Calculated properties

With r2SCAN, we obtain for cubic LiRa2ReO6 [Fm-3m] (remark: doubtful) a hole conductivity effective mass (directional harmonic mean) of 6.261 m_e.

With HSE06, we obtain for triclinic AgFe2GaTe4 [P1] (remark: not the ground state; doubtful: it includes the strain energy of another functional's geometry) a formation energy of -0.28 eV atom⁻¹.

Calculations on CrAs [I41md] (on the lattice of VAs) with r2SCAN yield a net magnetization of 1.48 μ_B/atom. In experiments on CrAs (zincblende, F-43m), the saturation moment per atom is 1.5 μB (film, 300 K, epitaxial on GaAs(001), field in plane, SQUID magnetometry).

Calculations on tetragonal Sr6AgIn [I4/mmm] with MACE-MPA-0 (machine-learned potential) yield a bulk modulus B of 17 GPa.

With HSE06, we obtain for tetragonal Y3Rh2Pt [P4/mmm] (remark: without LO-TO splitting) a highest Γ-point phonon frequency of 197 cm^-1.

Calculations on tetragonal ZrV2N [P4/nmm] with r2SCAN yield a volume per atom of 13.0 Å³ per atom.

With SCAN+rVV10, we obtain for rhombohedral LiFeSn2O6 [R3] (UUD spin structure) a maximum site-projected spin moment of 4.105 Bohr magnetons and a ΔE vs. the FM-start solution of 0.108 meV per Fe atom.

With vdW-DF, we obtain for rhombohedral Ag3AsSe3 [R3c] a calculated smallest direct gap of 1.282 eV.